DFT results

At the DFT-PBEsol level, BiO6Pb2Y (space group C2/m) (in the YPb2SbO6 lattice) (remark: without LO-TO splitting) shows a highest Γ-point phonon frequency of 704 cm⁻¹. According to SCAN+rVV10, O1-NiO2 (space group P-3m1) has an average volume per atom of 10 Å^3/atom. According to PET-OMAD-S (machine-learned potential), GaSb4Y2 (space group P-4m2) has an elastic modulus C44 of 33.15 GPa, a Poisson's ratio ν_H in the Hill approximation of 0.283, a polycrystalline longitudinal elastic wave velocity v_l of 3.793 km s⁻¹, a transverse sound velocity v_t of the polycrystalline aggregate of 2.087 km s⁻¹ and a Debye temperature from elastic wave velocities of 233.8 K. According to DFT (LDA), MgSe2Sn (space group P63mc) (uniaxial strain ε = +1.6% along [1-100]) (remark: doubtful: the differences between the cells may be largely numerical noise or rounding) has a lowest zone-centre optic mode frequency (negative when imaginary) of 15.17 cm⁻¹. At the DFT (LDA) level, B3 BeSe (+0.5% equibiaxial strain in (001)) shows an average volume per atom of 16 Å^3/atom. At the DFT-PBEsol level, O4SiTi (space group Cmmm) (shear strain of +4.5% between the [010] and [001] directions) shows a calculated direct gap E_g,dir of 1.032 eV. At the WC level, Na2CdSTe (space group P3m1) shows an effective mass of electrons of 0.12 m0. At the DFT (r2SCAN) level, In4Ga2As3PSb2 (space group P1) shows a frequency of the highest optical mode at Γ in the computed cell of 332.9 cm⁻¹ and an E_mix (ref. In2GaAs2Sb and In2GaP2Sb, both Cm) of -1.251 meV/atom. At the r²SCAN-L level, CdCl3Fr (space group P63/mmc) shows an effective mass of electrons of 0.42 m0. At the optB86b-vdW level, As3Ga4N (space group Cm) shows a calculated E_g of 0.0 eV. At the DFT-PBEsol level, Fe3Mn2 (space group Fmmm) shows a net spin moment of 1.6 Bohr magnetons per atom. At the DFT (r2SCAN) level, Ba2O6RuSr (space group I4/m) (-1% equibiaxial strain in (001)) (remark: not the ground state) shows a net spin moment of 0.2 Bohr magnetons per atom. At the PET-OMAD-S (machine-learned potential) level, N2W (space group P-6m2) (+2.4% equibiaxial strain in (10-10), other strain components zero) shows a strain energy of 30.25 meV/atom and an average of the two in-plane principal stresses (tension taken as positive) of 20.10 GPa. According to DFT-PBEsol, NiSe4W (space group P2/c) (remark: without LO-TO splitting) has a highest Γ-point phonon frequency of 264 cm⁻¹. At the DFT (r2SCAN) level, CaGa2PdSi (space group I4mm) shows a density of electronic states g(E) within roughly 0.2 eV on either side of the Fermi level of 0.323 states/eV per atom. According to DFT (r2SCAN), Mg2SeTe (space group P4/mmm) (remark: without LO-TO splitting) has a highest Γ-point phonon frequency of 242 cm⁻¹. According to DFT-PBEsol, MgSn2Y (space group P4/mmm) (shear strain of +0.75% between the [001] and [110] directions) (remark: without LO-TO splitting) has a highest Γ-point phonon frequency of 211 cm⁻¹. At the SevenNet-l3i5 (machine-learned potential) level, ZnGaAsO (space group Pca21) shows a Hill shear modulus of 24.45 GPa, an E_Hill of 65.87 GPa, a Poisson's ratio ν_H in the Hill approximation of 0.347, a polycrystalline longitudinal elastic wave velocity v_l of 4.391 km s⁻¹, a transverse sound velocity v_t of the polycrystalline aggregate of 2.126 km s⁻¹ and a Debye temperature from elastic wave velocities of 274.8 K. According to BEEF-vdW, Al2B2P3As (space group P3m1) has a formation enthalpy of -0.1 eV/atom. According to DD-RSH-CAM, Ca2HgF6 (space group Immm) (-1.2% biaxial strain in the (001) plane) has a calculated direct gap E_g,dir of 8.585 eV. At the HSE06+BSE level, Ba2LaNbO6 (space group R-3) (+1.6% equibiaxial strain in (0001), other strain components zero) (remark: doubtful) shows an E_b (lowest direct exciton) of 0.717 eV, a spectral position of the lowest-energy bright exciton of 4.165 eV and a real part of the complex refractive index at 589 nm with excitonic effects of 2.240. At the MACE-MPA-0 (machine-learned potential) level, Ni2Ti3Zn3 (space group P-62m) shows a formation enthalpy of -0.3 eV/atom. At the DFT-PBEsol level, RbAgTe (space group P-6m2) shows an average volume per atom of 34 Å^3/atom. According to DFT-PBEsol, Al2BLaPt2 (space group P4/mmm) has a ρλ along the c-axis of 23.34 10⁻¹⁶ Ω m².